Calculated properties

* Al2AsSb in R3m, +4.5% shear strain between [1-100] and [0001]: LDA calculated energy gap 0.40 eV